Computed values

When TiTa₂Si₂C₅ [No. 156] is calculated with AM05, the volume is 12.3 Å³/atom. We ran PET-OMat-S+D3(BJ) (machine-learned potential) on TeSe₂ [No. 5] (under an applied pressure of 2 GPa) and found that its volume is 25.2 Å³/atom. When ordered Mg₀.₅Cd₀.₅Se₀.₅S₀.₅ [No. 7] is calculated with PBEsol, the volume is 24.4 Å³/atom. We ran PBEsol on NbW₃RuC₅ [No. 156] and found that its volume is 10.3 Å³/atom.